DFT results

Calculations on SiH(NMe2)3 adsorbed on bare monoclinic HfO2(-111) (coverage 0.76 per nm², intact) with RPBE-D3//r2SCAN+rVV10 (remark: not checked against measurements) yield an E$_{slab}$+ads − E$_{slab}$ − E$_{ads}$,free of -1.52 eV.
Calculations on [Al(NMe2)3]2 adsorbed on hydroxylated α-Al2O3(0001), with 15.3 bridging OH per nm² (undissociated, 0.73 molecules/nm²) with RPBE-D3//r2SCAN+rVV10 (remark: not checked against measurements) yield an E$_{slab}$+ads − E$_{slab}$ − E$_{ads}$,free of -1.09 eV.
With r2SCAN+rVV10, we obtain for Hf(NEtMe)4 adsorbed on Si(111), with one H on each top Si atom (coverage 0.65 per nm², intact) (remark: not checked against measurements) an E$_{slab}$+ads − E$_{slab}$ − E$_{ads}$,free of -0.62 eV.
Calculations on HF on α-cristobalite SiO$_2$(101) with 4.9 F/nm² (undissociated, 0.61 molecules/nm²) with RPBE-D3//r2SCAN+rVV10 (remark: not checked against measurements) yield an E$_{slab}$+ads − E$_{slab}$ − E$_{ads}$,free of -0.16 eV.
Calculations on C2H6 adsorbed on Mo(321) with rev-vdW-DF2 (remark: this method missed its lab check) yield a chemisorption or physisorption energy (negative if bound) of -0.38 eV and a ΔE$_f$ [CH$_4$(g)/H$_2$(g) reference] of 0.34 eV.
With RPBE-D3//r2SCAN+rVV10, we obtain for SiMe3(NEt2) adsorbed on hydroxylated monoclinic ZrO2(-111), with 4.5 bridging OH per nm² (undissociated, 0.75 molecules/nm²) (remark: not checked against measurements) an E$_{slab}$+ads − E$_{slab}$ − E$_{ads}$,free of -0.96 eV.
With r2SCAN+rVV10, we obtain for PH$_3$ on β-Si$_3$N$_4$(0001) with surface coverages of 6.0 OH/nm² and 6.0 NH/nm² (undissociated, 0.67 molecules/nm²) (remark: not checked against measurements; the surface is metastable, as it has a lower form) an E$_{slab}$+ads − E$_{slab}$ − E$_{ads}$,free of -0.33 eV.